Simulation summary

amorphous SiO2 with 4.1 OH per nm², Mo(CO)6 adsorbed on a full inhibitor layer of 1,2,4-triazole (bound by triazole + OH* → C2H2N3* + H2O; 3.4 per nm²), less one molecule per cell,, 1.45 nm² cell by optB88-vdW//r²SCAN+rVV10 (remark: not checked against measurements; one patch of a glass that a learned potential made; the slab has a lower form) → molecular ΔE_ads (negative for binding) -0.86 eV
clean (0001) surface of ruthenium, C atom (in C10H24N3W; bonded to N and 3 C; one of 2 alike) of reacted W(NtBu)2(NMe2)2 (split into C10H24N3W (on Ru) and C2H6N (on Ru)), surface coverage 0.63 nm⁻² by PBEsol ΔSCF on r²SCAN+rVV10 geometries (remark: its lab check passed, but had no case like this; other products may be lower) → C 1s BE (vs. E_F, one-point calibration to experiment) 285.96 eV